Within rev-vdW-DF2, the band of the O-H stretch of hydrogen-bonded OH bonded to Si (the higher in wavenumber of 2 such; one mode per cell) at the reacting site after the step O-SiMe3* + ZrCp(NMe2)3 → O-Zr(C5H5)(NMe2)2* + SiMe3(NMe2) (earlier: SiMe3(NMe2) binds at O-H and loses NMe2 as HNMe2) on α-cristobalite SiO2(101) with 4.9 single silanols per nm² (1.6 nm² cell) (remark: such values missed their lab check in r2SCAN+rVV10; the product may have lower forms) is found to have a harmonic frequency of 3341 cm⁻¹.
The band of the O-H stretch of OH bonded to Hf (one mode per cell) at the reacting site before the step O-H* + MoF6 → O-MoF5* + HF on hydroxylated monoclinic HfO2(-111), with 2.3 terminal OH and 2.3 bridging OH per nm² (1.3 nm² cell) was studied in r²SCAN+rVV10 (remark: such values missed their lab check in r2SCAN+rVV10; other bonds also changed, which the equation doesn't show), where its harmonic frequency equals 3808 cm⁻¹, its Morse-estimated fundamental ν01 equals 3622 cm⁻¹ and its harmonic vibrational frequency upon H-to-D isotopic substitution equals 2771 cm⁻¹.
Within PBEsol, the band of the rock of CH3 bonded to N (mixed with the antisymmetric deformation of CH3 bonded to N; the highest in wavenumber of 4 such; 2 modes per cell) at the reacting site after the step N-H* + Hf(NMe2)4 → N-Hf(NMe2)3* + HNMe2 on amorphous Si3N4 with surface NH2 (4.3 nm⁻²) and NH (4.3 nm⁻²) (cell area 1.2 nm²) (remark: such values missed their lab check in r2SCAN+rVV10; one small patch, and a learned potential made the glass; the product may have lower forms) is found to have an intensity-weighted average harmonic wavenumber of 1227 cm⁻¹.